Calculated properties

Formula & Case & Theory & Remark & ΔE_VBM (doped minus undoped, host cores aligned) [eV] & VBM spectral weight [%] & In share of the VB edge [%] & Doping-induced conduction band edge shift (aligned at the host cores) [eV] & Retained spectral weight at the conduction band minimum (CBM) [%] & In character of the CBM [%] \\
\hline
wurtzite-structure CdSe (P6₃mc) with an In concentration of 1.1×10²¹ cm⁻³, i.e. 6.25% of the Cd replaced & periodic dopant array, charge state q = 0, cell fixed to the undoped r2SCAN+rVV10 lattice, no SOC & TASK on r2SCAN geometries & not checked against measurements & -0.042 & 96 & 0.3 & -0.319 & 82 & 16 \\